Computed values

We ran r2SCAN-L on SiC7 (Cm) (remark: doubtful: it includes the strain energy of another functional's geometry) and found that its ΔH_f is 0.39 eV atom⁻¹.
When C14 Laves phase TaCo₂ (+1% biaxial strain in the (0001) plane, other dimensions held) is calculated with r²SCAN, the average nearest-neighbor distance ⟨d_NN⟩ is 2.502 Å, the smallest first-neighbour distance of cobalt is 2.369 Å and the largest Co–ligand distance in the first coordination shell is 2.388 Å.
When NaAuSe (Cmcm) is calculated with LDA (remark: doubtful: it relaxed to a cell whose proportions differ from the given one's by over 8%), the theoretical E_g (direct) is 1.677 eV.
When Fe₇Ni₃ (C2/m) (+2% uniaxial strain along [001]) is calculated with LDA, the magnetic moment is 1.59 μB/atom. Measurements on unstrained Fe0.7Ni0.3 (alloy, fcc, Fm-3m) find a saturation moment per atom of 1.16 μB (powder, 5 K, 5 μm single-crystal particles, magnetization curve extrapolation).
When CrPt₆Au (P4/mmm) (spins ferromagnetic) is calculated with mBEEF, the theoretical bandgap energy is 0.00 eV.
When BaSrZr₂O₆ (P4mm) (on the lattice of BaSrTi2O6) is calculated with PBEsol, the average nearest-neighbor distance ⟨d_NN⟩ is 2.101 Å and the average distance from the Zr site to its 6 nearest neighbors is 1.974 Å.
We ran PBEsol on Co4PtNi4 (I4/mmm) (-2.4% uniaxial strain along [100]) and found that its magnetic moment is 1.05 μB/atom.
When CH₃SiNO (Pnma) (at 2 GPa) is calculated with rVV10, the frequency of the lowest Γ-point optical mode (negative values denote imaginary frequencies) is 64.27 1/cm.